| compound | symmetry | system | functional | remark | result |
|---|---|---|---|---|---|
| tetragonal Ba₂AsVN₄ | P4mm | - | SevenNet-l3i5 (machine-learned potential) | - | softest optical mode frequency at q = 0 (negative if unstable) -263.5 cm-1 |
| tetragonal TiIrGa₅ | P4/mmm | - | PBEsol | - | atomic volume 16.1 A^3/atom |
| rhombohedral ordered Cd₀.₂Zn₀.₈Se₀.₈Te₀.₂ | R3m | under biaxial strain of +1% in the (0001) plane | PBEsol | - | calculated band gap 0.00 eV |
| trigonal Ag₇Sn₂ | P3̄m1 | - | LAK | - | DOS within ~0.2 eV of E_F 0.210 states/eV per atom |
| VPt3Se6Te2 | P3m1 | +2% uniaxial strain along [11-20] | r2SCAN+D3(BJ) | - | spin polarization near the Fermi level 44.37 %; maximum site-projected spin moment 1.834 μB; E_strain -0.488 meV per atom; σ_uniaxial (tensile > 0) 1.805 GPa |
| AlB2-type chromium diboride | - | under biaxial strain of +3% in the (0001) plane | r2SCAN | doubtful | E_strain 28.40 meV per atom; mean biaxial stress (tension positive) 18.66 GPa |
| Ta5W4Mo | P4/mmm | -1.5% uniaxial strain along [110] | r2SCAN | - | mean ε_trans 0.581 % |
| PdAu6Sn | I4/mmm | - | LDA | - | DOS within ~0.2 eV of E_F 0.263 states/eV per atom |
| hexagonal Nb₄ZnC₂As | P6̄m2 | biaxially strained by +1.5% in the (0001) plane, cell otherwise fixed | r2SCAN | - | avg. NN distance r_NN 2.354 Å; shortest Nb nearest-neighbour distance 2.196 Å; largest Nb–ligand distance in the first coordination shell 2.257 Å |
| zinc-blende magnesium sulphide | - | - | GW (G0W0@PBE) | - | calculated band gap 5.09 eV |
| orthorhombic V₃CP | Cmcm | under biaxial strain of -1% in the (001) plane | PBEsol+DMFT | - | largest screened d-shell local moment in the paramagnetic phase 0.161 μB; largest equal-time local magnetic moment of any d shell 1.810 μB; QP mass enhancement 1.229 |
| Ni2CuIn | P4/mmm | - | r2SCAN | - | DOS within ~0.2 eV of E_F 0.333 states/eV per atom; G_H 68.23 GPa; isotropic Young's modulus in the Voigt–Reuss–Hill (VRH) scheme 179.4 GPa; elastic tensor component C11 224.4 GPa; elastic tensor component C12 117.2 GPa; elastic tensor component C13 140.7 GPa |